Calculations on Ag2Y2Te (No. 38) with DFT-LDA yield a DOS within ~0.4 eV of EF of 0.865 states/eV per atom.
Calculations on In5AlN5As (P3m1) with PET-OMAD-S (machine-learned potential) yield a mean atomic volume of 16.2 Å³/atom.
Calculations on K2BaMgP2 (P-4m2) with DFT (PBEsol) yield a conduction-band effective mass of 0.19 m_e.
Calculations on AgSrAsO4 (No. 63) with WC yield a formation energy of -1.65 eV per atom.